## LiO6TaTe (P-1)
DFT-r2SCAN results
net magnetization: 0.0 μ_B/atom

## AsKLi2 (R-3m)
r2SCAN+rVV10 results
net magnetization: 0.0 μ_B/atom

## Cs3PO4 (Cc)
DFT-PBE results
net magnetization: 0.0 μ_B/atom

## Pd2GaSn (P63/mmc)
DFT-r2SCAN results
net magnetization: 0.0 μ_B/atom

## Ge2LiMnNd (I-4m2)
DFT-r2SCAN results
remark: 4f moments left out
net magnetization: 0.8 μ_B/atom

## YbPo2 (I4/mcm)
DFT-r2SCAN results
net magnetization: 0.0 μ_B/atom

## CrHfSi (Pnma)
DFT-r2SCAN results
net magnetization: 0.0 μ_B/atom

## O5Ra4Sr (R-3m)
DFT-HSE06 results
net magnetization: 0.0 μ_B/atom

## Ir3Os6Ta (P2_1/m)
DFT-r2SCAN results
net magnetization: 0.0 μ_B/atom

## InKSc2Se4 (P2/m)
r2SCAN+rVV10 results
net magnetization: 0.0 μ_B/atom

## FeH3Zr2 (P6_3/mmc)
DFT-r2SCAN results
net magnetization: 0.2 μ_B/atom

## In2PtTh (Cmcm)
DFT-r2SCAN results
net magnetization: 0.0 μ_B/atom